Within r2SCAN, Ba2PdAg3 (Fmmm) is found to have a reflectivity at 450 nm of 42 %, a reflectivity at 550 nm of 50 %, a reflectivity at 633 nm of 51 % and a reflectivity at 650 nm of 51 %.
Within r2SCAN, Y2RuGa3 (P63/mmc) is found to have a reflectivity at 450 nm of 47 %, a reflectivity at 550 nm of 48 %, a reflectivity at 633 nm of 52 % and a reflectivity at 650 nm of 53 %.
WCr (Imma) was studied in r2SCAN, where its reflectivity at 450 nm equals 60 %, its reflectivity at 550 nm equals 58 %, its reflectivity at 633 nm equals 59 % and its reflectivity at 650 nm equals 59 %.
Within r2SCAN, Hf8C3N4 (C2/m) is found to have a reflectivity at 450 nm of 40 %, a reflectivity at 550 nm of 50 %, a reflectivity at 633 nm of 55 % and a reflectivity at 650 nm of 55 %.
CuGa5 (Cmmm) was studied in r2SCAN, where its reflectivity at 450 nm equals 84 %, its reflectivity at 550 nm equals 84 %, its reflectivity at 633 nm equals 83 % and its reflectivity at 650 nm equals 82 %.
Pt2NiSi (Fmmm) was studied in r2SCAN, where its reflectivity at 450 nm equals 53 %, its reflectivity at 550 nm equals 56 %, its reflectivity at 633 nm equals 60 % and its reflectivity at 650 nm equals 60 %.
Mg2Ag2Au (C2/m) was studied in r2SCAN, where its reflectivity at 450 nm equals 71 %, its reflectivity at 550 nm equals 68 %, its reflectivity at 633 nm equals 74 % and its reflectivity at 650 nm equals 76 %.
YSc2Fe (P4/mmm) was studied in r2SCAN, where its reflectivity at 450 nm equals 46 %, its reflectivity at 550 nm equals 51 %, its reflectivity at 633 nm equals 53 % and its reflectivity at 650 nm equals 54 %.
SrAcZn2 (Fm-3m) was studied in r2SCAN, where its reflectivity at 450 nm equals 74 %, its reflectivity at 550 nm equals 62 %, its reflectivity at 633 nm equals 59 % and its reflectivity at 650 nm equals 58 %.
Sc4AuZn3 (P4/mmm) was studied in r2SCAN, where its reflectivity at 450 nm equals 43 %, its reflectivity at 550 nm equals 45 %, its reflectivity at 633 nm equals 47 % and its reflectivity at 650 nm equals 48 %.
Sc8CP3Te3 (R-3m) was studied in r2SCAN, where its reflectivity at 450 nm equals 35 %, its reflectivity at 550 nm equals 29 %, its reflectivity at 633 nm equals 29 % and its reflectivity at 650 nm equals 29 %.
SrAgTe2 (I4/mmm) was studied in r²SCAN+rVV10, where its reflectivity at 450 nm equals 28 %, its reflectivity at 550 nm equals 18 %, its reflectivity at 633 nm equals 18 % and its reflectivity at 650 nm equals 24 %.
Cr2Ni3Rh3 (Pmmm) was studied in r2SCAN, where its reflectivity at 450 nm equals 71 %, its reflectivity at 550 nm equals 70 %, its reflectivity at 633 nm equals 67 % and its reflectivity at 650 nm equals 66 %.
Pd5SnAs (P4/mmm) was studied in r2SCAN, where its reflectivity at 450 nm equals 53 %, its reflectivity at 550 nm equals 62 %, its reflectivity at 633 nm equals 65 % and its reflectivity at 650 nm equals 64 %.
Sc2AlB6 (P6/mmm) was studied in r2SCAN, where its reflectivity at 450 nm equals 37 %, its reflectivity at 550 nm equals 34 %, its reflectivity at 633 nm equals 29 % and its reflectivity at 650 nm equals 31 %.
Within r2SCAN, Pd8CuIn2 (C2/m) is found to have a reflectivity at 450 nm of 55 %, a reflectivity at 550 nm of 59 %, a reflectivity at 633 nm of 62 % and a reflectivity at 650 nm of 62 %.
Within r2SCAN, Zr2RhZn (P4/mmm) is found to have a reflectivity at 450 nm of 45 %, a reflectivity at 550 nm of 54 %, a reflectivity at 633 nm of 60 % and a reflectivity at 650 nm of 60 %.
ZnIn6Sn2 (C2/m) was studied in r2SCAN, where its reflectivity at 450 nm equals 89 %, its reflectivity at 550 nm equals 89 %, its reflectivity at 633 nm equals 89 % and its reflectivity at 650 nm equals 89 %.
ordered CaMg0.5Zn0.5 (P4/mmm) was studied in r2SCAN, where its reflectivity at 450 nm equals 61 %, its reflectivity at 550 nm equals 57 %, its reflectivity at 633 nm equals 51 % and its reflectivity at 650 nm equals 52 %.
Rh4Cu5 (I4/mmm) was studied in r2SCAN, where its reflectivity at 450 nm equals 64 %, its reflectivity at 550 nm equals 70 %, its reflectivity at 633 nm equals 71 % and its reflectivity at 650 nm equals 71 %.
Within r2SCAN, Sc5Rh4Si6 (Immm) is found to have a reflectivity at 450 nm of 47 %, a reflectivity at 550 nm of 45 %, a reflectivity at 633 nm of 42 % and a reflectivity at 650 nm of 42 %.
Within r2SCAN, ordered Hf0.5Zr0.5Ru (P4/mmm) is found to have a reflectivity at 450 nm of 47 %, a reflectivity at 550 nm of 50 %, a reflectivity at 633 nm of 53 % and a reflectivity at 650 nm of 54 %.
Within r2SCAN, V7Ga3H2 (Cmmm) is found to have a reflectivity at 450 nm of 55 %, a reflectivity at 550 nm of 56 %, a reflectivity at 633 nm of 59 % and a reflectivity at 650 nm of 60 %.
Y5Ag2Ga2 (Cmce) was studied in r2SCAN, where its reflectivity at 450 nm equals 44 %, its reflectivity at 550 nm equals 51 %, its reflectivity at 633 nm equals 54 % and its reflectivity at 650 nm equals 55 %.